Computed values

DFT-HSE06 gives YbBeO2 (space group P21/c) a calculated band gap of 1.77 eV.
DFT-HSE06 gives AgO2Y (space group P6_3/mmc) a calculated band gap of 3.85 eV.